At the one-shot HSE06 on r2SCAN+rVV10 orbitals and geometries level, an isolated slab with 6 metal-atom layers built from bulk antipolar Pbca HfO2 in the (100) orientation (10.0 × 5.2 × 5.0 Å cell setting, each surface with 1 × (2 N in place of 3 O) per 26 Å² cell) (remark: not checked against measurements; the bare film is only metastable) shows a total energy change from the clean film per replacement of 3 O by 2 N, with NH3 uptake and H2O release (exothermic if negative) of 4.556 eV and an IE shift vs. bare film (from bulk Ev, avg. of both faces) of -0.30 eV.
According to one-shot HSE06 on r2SCAN+rVV10 orbitals and geometries, a vacuum-separated ZrO2 (101) slab containing 8 cation planes and constructed from the non-centrosymmetric orthorhombic structure (space group Pca2_1) (polar axis along c, 1 × (O → 2 F) per face per 37 Å² cell, face polarity as cut) (remark: not checked against measurements; the film left that phase as it relaxed, and what it became depends on the search; the bare film is only metastable) has a surface reaction energy for HF on the bare film, per O swapped for 2 F with H2O eliminated (negative if downhill) of -3.570 eV.